Simulation summary

[r²SCAN+rVV10] β-Si3N4(0001) with 6.0 NH2 and 6.0 NH per nm², reaction N-H* + HfCp(NMe2)3 → N-Hf(C5H5)(NMe2)2* + HNMe2 (first ligand exchange), 1.50 nm² cell (remark: not checked against measurements; includes a rearrangement after desorption): desorption energy of the gas-phase product = -0.43 eV
[HSE06-D3(BJ)//r²SCAN+rVV10] Si(111) covered by 1 ML H (one per top Si atom), etch step (*Si)SiCl3 + Cl(g) → *Si• + SiCl4(g) (Cl• breaking the last Si-Si back bond; once the site has reacted with 2 HCl), 1.15 nm² cell (remark: not checked against measurements; the path was followed in a higher electronic state): desorption energy of the volatile product = 0.48 eV
[r²SCAN+rVV10] α-cristobalite SiO2(101) with a surface F concentration of 4.9 × 10¹⁴ atoms/cm², etch step (*O)SiF3 + H(g) → *OH + SiF3(g) (H• breaking the last Si-O back bond, from the O side; once the site has reacted with 2 HF), 1.63 nm² cell (remark: not checked against measurements; a better way to the gas may need less): desorption energy E_des of the volatile product = 0.55 eV
[rev-vdW-DF2//r²SCAN+rVV10] Cl/Si(001)-(2×1), reaction Si2H6(g) + Cl* → SiH3* + SiH3Cl(g) (exchange with a surface group; the two bonds swap partners) at a surface Ge atom next to Ge, 2.36 nm² cell (remark: not checked against measurements; includes a rearrangement after desorption): desorption energy of the gas-phase product = -0.18 eV
[HSE06-D3(BJ)//r²SCAN+rVV10] AlN(0001) with a mixed 3:1 NH2:NH3 termination covering all outermost Al atoms, etch step *Al + *NH2 + HCl(g) → *Al-Cl + NH3(g) (HCl turning NH2 into NH3), 1.00 nm² cell (remark: not checked against measurements; a better way to the gas may need less; other bonds change too; the polar slab has an unscreened field): desorption energy E_des of the volatile product = 2.10 eV
[RPBE//r²SCAN+rVV10] H:InP(001)-2×2, reaction In(CH3)3(g) + H* → In(CH3)2* + CH4(g) (exchange with a surface group; the molecule's C atom bonds to the surface group's H atom, and the rest of the molecule stays on the surface) at a surface P atom, one H on each dimer, 1.39 nm² cell (remark: not checked against measurements; includes a rearrangement after desorption): desorption energy of the gas-phase product = -0.52 eV
[RPBE//r²SCAN+rVV10] otherwise clean Si(001)-2×1 with one P atom occupying the closest equivalent top site that is not bonded to the site, reaction H* + H* → H2(g) (recombinative desorption) at neighbouring atoms of two dimers in one row (Si-H and Si-H), 2.36 nm² cell (remark: not checked against measurements; a bare dimer is flat rather than buckled in some state; includes a rearrangement after desorption): desorption energy of the gas-phase product = -0.44 eV
[RPBE//r²SCAN+rVV10] Ru(0001) with 1.0 F per nm² on its terrace, etch step *RuF4 + *F → RuF5(g) (the Ru is an adatom, and takes F from the terrace), 1.01 nm² cell (remark: not checked against measurements; other bonds change too; the open-shell product is less sure): desorption energy of the volatile product = 2.94 eV, desorption energy of the gas-phase product from its most stable adsorbed configuration found = 2.71 eV
[rev-vdW-DF2//r²SCAN+rVV10] Mo(110) with a terrace Cl coverage of 5.4 nm⁻², etch step *MoO2 + *Cl → MoO2Cl(g) (the Mo is an adatom, and takes Cl from the terrace), 1.12 nm² cell (remark: not checked against measurements; the open-shell product is less sure; the product is barely a minimum): desorption energy of the volatile product = 4.59 eV
[HSE06-D3(BJ)//r²SCAN+rVV10] hydroxylated (0001) surface of α-Al2O3 with a bridging OH density of 15.3 nm⁻², reaction O-H* + Zr(NEtMe)4 → O-Zr(NEtMe)3* + HNEtMe (first ligand exchange), 1.37 nm² cell (remark: not checked against measurements; includes a rearrangement after desorption; other bonds change too): desorption energy of the gas-phase product = -0.98 eV
[HSE06-D3(BJ)//r²SCAN+rVV10] H/Ge(001)-(2×1), reaction H* + H* → H2(g) (recombinative desorption; both atoms leave one Ge atom) with both atoms from the first of two neighbouring top atoms that aren't dimerised (GeH-H and SnH-H), 2.56 nm² cell (remark: not checked against measurements; includes a rearrangement after desorption): desorption energy of the gas-phase product = -0.15 eV
[RPBE//r²SCAN+rVV10] hydroxylated monoclinic ZrO2(001), with 7.5 bridging OH per nm², reaction O-H* + HfCp(NMe2)3 → O-Hf(C5H5)(NMe2)2* + HNMe2 (first ligand exchange), 1.07 nm² cell (remark: not checked against measurements; includes a rearrangement after desorption): E_des of the gas-phase product = -0.18 eV